{"compound": "diamond cubic Si", "system": "nearest-neighbor Se_{Si}–V_{Si} pair, charge 0, spin 1, about C3v symmetry, nucleus: Si with 4 Si at 2.36 Å, 3.96 Å from the atom with the most spin, mean of 3 alike", "method": "PBEsol on HSE06 geometries", "remark": "the ground state is unsure; the isotropic part lacks core polarization", "A_iso(²⁹Si) [MHz]": -9.84, "²⁹Si dipolar hyperfine coupling T (A∥ = a_iso + 2T) [MHz]": -1.59}
{"compound": "4H-SiC", "space_group": "P63mc", "system": "B on Si's site next to a vacancy of C, 4H polytype, charge 0, spin 1/2, on the hexagonal site of C and the quasi-cubic site of Si, about Cs symmetry, nucleus: Si with 4 C at 1.88 Å, 3.04 Å from the atom with the most spin", "method": "DD-PBE0 on HSE06 geometries", "remark": "the isotropic part lacks core polarization", "A_iso(²⁹Si) [MHz]": -23.7, "²⁹Si dipolar hyperfine coupling T (A∥ = a_iso + 2T) [MHz]": -2.10}